DFT results

Crystal, Space group, Case, Theory, d(Ga–As) of the most stretched bond at shear strain γ = 33.2% [Å], d(Ga–As) of the most stretched bond at shear strain γ = 35% [Å]
GaAs, F4̄3m, "sheared along [100] on (001), cell otherwise free to relax", r2SCAN, 2.605, 2.593